With DFT (PBE), we obtain for B2 AlRu (space group Pm-3m) a density of states within about 0.2 eV of the Fermi energy of 0.781 states/eV per atom and a Fermi-surface average of v_F of 5.632 10⁵ m/s.

Calculations on HfZrGe2O8 (space group C2/m) (keeping the HfZrTi2O8 lattice) with r2SCAN meta-GGA yield a mean nearest-neighbour distance of 1.938 Å and a Ge-site bond length averaged over the 7 nearest neighbours of 2.056 Å.

Calculations on ZnSiO3 (zinc metasilicate) (space group Pmn21) with DFT (PBE) yield a ΔH_f of -2.07 eV per atom. In experiments on ZnSiO3 (phase not stated), the formation enthalpy is -1260 kJ/mol (298 K).

Calculations on WMoO6 (space group P21) ((001) plane strained biaxially by +2.4%, remaining dimensions unchanged) with PET-MAD-S 1.6 (machine-learned potential) (remark: without LO-TO splitting) yield a top zone-centre optical mode of 992 cm^-1.

With HSE06@PBE, we obtain for MgCdSiGeO6 (space group R3) a calculated E_g of 4.52 eV.

With r2SCAN+D3(BJ), we obtain for Mo3ReS4Te4 (space group Pm) (+0.8% biaxial strain in the (001) plane) an average volume per atom of 21.5 Å3/atom.

Calculations on α-silicon nitride ((11-20) plane strained biaxially by -1.5%) with PET-OMAD-S (machine-learned potential) yield an elastic strain energy of 6.688 meV per atom and a mean in-plane normal stress in the tension-positive convention of -6.808 GPa.

With r2SCAN meta-GGA, we obtain for Hf3Nb3Al6C10 (space group P-3m1) a density of states within about 0.4 eV of the Fermi energy of 0.189 states/eV per atom.

With DFT (PBE), we obtain for Sn3SiO8 (space group P3m1) an average volume per atom of 25.9 Å3/atom.

Calculations on BaFeO3 (space group P63/mmc) with DFT (PBEsol) yield a density of states within about 0.2 eV of the Fermi energy of 0.303 states/eV per atom, an electron spin polarization in an energy window around E_F of -99.98 % and a largest local spin magnetic moment μ_spin of 1.674 Bohr magnetons.

Calculations on Zr3CN (space group R3c) with PET-OMat-S (machine-learned potential) yield a c44 of 95.51 GPa, a Poisson's ratio (Voigt–Reuss–Hill average) of 0.269, a longitudinal acoustic velocity (polycrystalline average) of 6.772 km s⁻¹, a transverse acoustic velocity v_T in polycrystalline form of 3.807 km s⁻¹ and a θ_D^el of 511.6 K.

With WC, we obtain for InGa2As2Sb (space group P3m1) a calculated E_g of 0.00 eV.